Simulation summary

Compound & Symmetry & Functional & Degree of cancellation of the positive thermal expansivity contribution by negative-γ phonon modes at T = 300 K (Hubbard-corrected r2SCAN) [%] & Average linear thermal expansivity at T = 300 K from a full QHA calculation with r2SCAN+U [×10⁻⁶ K⁻¹] & Thermoelastic relaxation strength ΔTE (r2SCAN+U, T = 300 K) [parts per thousand] \\
\hline
La5Mo4O16 & P1 & r2SCAN+U & 0.00 & 8.5 & 9.56 \\
Mo2Si2O7 & P-31m & r2SCAN+U & 68 & 0.7 & 0.10 \\